DFT results

Calculations on tetragonal ZrTa4S (space group P4/nmm, #129) with r2SCAN meta-GGA yield a formation enthalpy of -0.5 eV per atom.

With r2SCAN meta-GGA, we obtain for cubic NaB6 (space group Pm-3m, #221) a formation enthalpy of -0.1 eV per atom.